bare Co(0001) surface, F atom (in F5W; bonded to W, and to Co of the surface; F-W 2.01 Å, F-surface Co 2.09 Å; one of 2 alike) of the adsorbed product of the step WF6 → WF5* + F*, at a coverage of 1.19/nm²
functional: PBEsol ΔSCF on r2SCAN+rVV10 geometries
remark: not checked against measurements; the product may have lower forms
core-level F 1s binding-energy shift (relative to F bonded to W in gaseous WF6, after adding the adsorbate-free surface's work function): -4.29 eV

(001) facet of monoclinic-phase HfO2, fluorinated to 7.6 bridging F per nm², F atom (in F3Si; bonded to Si; one of 2 alike) of reacted SiF4 (split into F3Si (on Hf and O) and F (on Hf)), at a coverage of 0.95/nm²
functional: r2SCAN ΔSCF on r2SCAN+rVV10 geometries
remark: not checked against measurements; one of several forms of this termination; the surface is metastable, as it has a lower form; other products may be lower
core-level F 1s binding-energy shift (relative to F bonded to Si in gaseous SiF4): -1.30 eV
initial-state part of the F 1s shift (relative to F bonded to Si in gaseous SiF4): 0.03 eV
final-state (screening) part of the F 1s shift (relative to F bonded to Si in gaseous SiF4): -1.33 eV

ZnO(10-10) (wurtzite, clean surface), F atom (in F4W; bonded to W, and to Zn of the surface) of the adsorbed product of the step WF5* → WF4* + F* (earlier: WF6 dissociates at its bond to F), at a coverage of 0.75/nm²
functional: HSE06 ΔSCF on r2SCAN+rVV10 geometries
remark: not checked against measurements; the product may have lower forms; less sure, as electrons probably drifted into a level that the hole pulls down
core-level F 1s binding-energy shift (relative to F bonded to W in gaseous WF6): -3.18 eV

clean β-Si3N4(0001) surface, F atom (bonded to Si of the surface; one of 3 alike) of reacted NF3 (split into N (on N) and 3 × F (on Si)), at a coverage of 0.67/nm²
functional: r2SCAN ΔSCF on r2SCAN+rVV10 geometries
remark: not checked against measurements; the surface is metastable, as it has a lower form; other products may be lower
core-level F 1s binding-energy shift (relative to F bonded to N in gaseous NF3): -3.29 eV
initial-state part of the F 1s shift (relative to F bonded to N in gaseous NF3): -2.14 eV
final-state (screening) part of the F 1s shift (relative to F bonded to N in gaseous NF3): -1.15 eV